First-principles data

rock salt-type AlN:Ga,Y (16.7% Ga, 16.7% Y, relative to all cations), zero pressure, one Al32Ga8Y8N48 SQS by HSE06 on r2SCAN+rVV10 geometries (remark: not checked against measurements) => VBM position with the wurtzite VBM as zero, anion-aligned 0.54 eV, lowest unoccupied level relative to that of the wurtzite phase, aligned at the anions 0.13 eV
hexagonal Al0.75Sc0.25N (layered, basal planes fixed flat) with site occupancies of 8.33% Ti (cation) and 8.33% C (anion), zero pressure, one Al32Sc12Ti4C4N44 SQS by HSE06 on r2SCAN+rVV10 geometries (remark: not checked against measurements) => VBM position with the wurtzite VBM as zero, anion-aligned 0.93 eV, lowest unoccupied level relative to that of the wurtzite phase, aligned at the anions -0.44 eV
zinc blende AlN co-doped with 12.5% Li and 12.5% P on the cation sites, zero pressure, one Al36Li6P6N48 SQS by HSE06 on r2SCAN+rVV10 geometries (remark: not checked against measurements) => VBM position with the wurtzite VBM as zero, anion-aligned -0.42 eV, lowest unoccupied level relative to that of the wurtzite phase, aligned at the anions 0.10 eV
rock salt-type GaN:Zn,Sn (25% Zn, 25% Sn, relative to all cations), zero pressure, one Ga24Zn12Sn12N48 SQS by HSE06 on r2SCAN+rVV10 geometries (remark: not checked against measurements) => VBM position with the wurtzite VBM as zero, anion-aligned -0.49 eV, lowest unoccupied level relative to that of the wurtzite phase, aligned at the anions 0.30 eV
rock salt-type AlN:Li,Hf (2.08% Li, 4.17% Hf, relative to all cations), zero pressure, one Al45Hf2LiN48 SQS by HSE06 on r2SCAN+rVV10 geometries (remark: not checked against measurements) => VBM position with the wurtzite VBM as zero, anion-aligned 0.18 eV, lowest unoccupied level relative to that of the wurtzite phase, aligned at the anions -1.01 eV
AlN:Sr,Hf (8.33 and 8.33 cat%, respectively), layered hexagonal structure with the layers fixed flat, zero pressure, one Al40Sr4Hf4N48 SQS by HSE06 on r2SCAN+rVV10 geometries (remark: not checked against measurements) => VBM position with the wurtzite VBM as zero, anion-aligned 0.49 eV, lowest unoccupied level relative to that of the wurtzite phase, aligned at the anions 0.30 eV
zinc blende ZnO co-doped with 8.33% Na and 8.33% Sc on the cation sites, zero pressure, one Zn40Na4Sc4O48 SQS by HSE06 on r2SCAN+rVV10 geometries (remark: not checked against measurements) => VBM position with the wurtzite VBM as zero, anion-aligned 0.06 eV, lowest unoccupied level relative to that of the wurtzite phase, aligned at the anions -0.11 eV
layered hexagonal (held flat) AlN with Mg on 12.5% of the cation sites and Hf on 12.5% of the cation sites, with the dopants filling whole columns along c, unstrained Al36Mg6Hf6N48 supercell by HSE06 on r2SCAN+rVV10 geometries (remark: not checked against measurements) => VBM position with the wurtzite VBM as zero, anion-aligned 1.04 eV, lowest unoccupied level relative to that of the wurtzite phase, aligned at the anions -0.28 eV
Zn0.67Mg0.33O with 4.17% cation-site Zr doping compensated by 4.17% cation-site vacancies in the layered-hexagonal (h-BN-type) phase, layers held planar, zero pressure, one Zn28Mg16Zr2O48 SQS by HSE06 on r2SCAN+rVV10 geometries (remark: not checked against measurements) => VBM position with the wurtzite VBM as zero, anion-aligned 0.08 eV, lowest unoccupied level relative to that of the wurtzite phase, aligned at the anions 0.07 eV
zincblende BeO with 4.17% Zn cation substitution, zero pressure, one Be46Zn2O48 SQS by HSE06 on r2SCAN+rVV10 geometries (remark: not checked against measurements) => VBM position with the wurtzite VBM as zero, anion-aligned -0.03 eV, lowest unoccupied level relative to that of the wurtzite phase, aligned at the anions -0.14 eV
zinc blende Zn0.67Mg0.33O doped with Zr on 2.08% of cation sites, charge-compensated by cation vacancies on 2.08% of cation sites, zero pressure, one Zn30Mg16ZrO48 SQS by HSE06 on r2SCAN+rVV10 geometries (remark: not checked against measurements) => VBM position with the wurtzite VBM as zero, anion-aligned 0.16 eV, lowest unoccupied level relative to that of the wurtzite phase, aligned at the anions -0.16 eV
AlN:Li,Si (2.08 and 4.17 cat%, respectively), layered hexagonal structure with the layers fixed flat, zero pressure, one Al45Si2LiN48 SQS by HSE06 on r2SCAN+rVV10 geometries (remark: not checked against measurements) => VBM position with the wurtzite VBM as zero, anion-aligned 0.40 eV, lowest unoccupied level relative to that of the wurtzite phase, aligned at the anions 0.31 eV
layered hexagonal (held flat) GaN with Sr on 4.17% of the cation sites and Si on 4.17% of the cation sites, stress-free, one quasi-random Ga44Sr2Si2N48 cell by HSE06 on r2SCAN+rVV10 geometries (remark: not checked against measurements) => VBM position with the wurtzite VBM as zero, anion-aligned 0.28 eV, lowest unoccupied level relative to that of the wurtzite phase, aligned at the anions -0.11 eV
zinc blende Al0.67Sc0.33N co-doped with 4.17% Mg and 4.17% Si on the cation sites, zero pressure, one Al28Sc16Si2Mg2N48 SQS by HSE06 on r2SCAN+rVV10 geometries (remark: not checked against measurements) => VBM position with the wurtzite VBM as zero, anion-aligned 0.15 eV, lowest unoccupied level relative to that of the wurtzite phase, aligned at the anions -0.58 eV
rock salt-type AlN:Ga,Y (4.17% Ga, 4.17% Y, relative to all cations), zero pressure, one Al44Ga2Y2N48 SQS by HSE06 on r2SCAN+rVV10 geometries (remark: not checked against measurements) => VBM position with the wurtzite VBM as zero, anion-aligned 0.86 eV, lowest unoccupied level relative to that of the wurtzite phase, aligned at the anions 0.70 eV
Si/C co-substituted zinc-blende Al0.75Sc0.25N with cation-site Si and anion-site C fractions of 4.17% and 4.17% respectively, zero pressure, one Al34Sc12Si2C2N46 SQS by HSE06 on r2SCAN+rVV10 geometries (remark: not checked against measurements) => VBM position with the wurtzite VBM as zero, anion-aligned 0.02 eV, lowest unoccupied level relative to that of the wurtzite phase, aligned at the anions -0.75 eV